Calculated properties

PBEsol predicts that Cd₃HfSe₂Br₆ (P2₁/c, no. 14) has an average Cd-site bond length (2 nearest neighbors) of 2.562 Å.

Stillinger-Weber (force field) gives ordered Cd₀.₅Hg₀.₅S (Pna2₁, no. 33) a volume per atom of 25.0 Å3/atom.